Crystal	Space group	Theory	Mean atomic volume [Å3/atom]
AgRb5C2O6F2	Pm	SevenNet-l3i5 (machine-learned potential)	19.7
Al4N2PSb	Cm	DFT-PBEsol	15.4